DFT results

BEEF-vdW, on RPBE's structures gives a (011) slab of Al1 Ga1 Ge2 Pt4 (Pm, monoclinic) (slab: large) an adsorption energy of CO by BEEF-vdW of -0.75 eV. BEEF-vdW, on RPBE's structures predicts that a (001) slab of Ag2 Hf3 Os2 (I4/mmm, tetragonal) (slab: large) (remark: relaxed again to a c axis 13% longer than its try's) has an adsorption energy of CO by BEEF-vdW of -0.12 eV.